Simulation summary

hybrid DFT (HSE06) predicts that a Sr dopant on a Hf site neighboring a Nb dopant on a Hf site in monoclinic HfO$_2$ (charge -2, spin 1/2, about C1 symmetry, nucleus: Hf with 7 O at 2.07 to 2.26 Å, 3.43 Å from the atom with the most spin) (remark: hardly checked against measurements for such a metal; the isotropic part lacks core polarization) has a ¹⁷⁷Hf principal hyperfine coupling constant (smallest in magnitude) of 5.17 MHz, a ¹⁷⁷Hf principal hyperfine coupling constant (middle by magnitude) of 5.39 MHz and a largest-magnitude principal value of the ¹⁷⁷Hf hyperfine tensor of 5.80 MHz.